At the r2SCAN+D3(BJ) level, Hf4TiSSe9 (space group P3m1) (remark: doubtful: the gap is so narrow that the bands may be inverted) shows a hole effective mass (harmonic mean over directions) of 0.277 m0. At the r2SCAN+D3(BJ) level, BiTaS4 (space group P2/m) shows a volumetric mass density of 6.129 g cm⁻³, a ⟨dNN⟩ of 2.503 angstrom, a length of lattice vector a of 5.737 angstrom, a b-axis length of 3.646 angstrom, a c of 6.717 angstrom and a conventional unit-cell parameter β of 92.30 deg.